Mg$_{4}$ZnGa [#123] by GGA-PBEsol => cell volume per atom 19.5 A^3/atom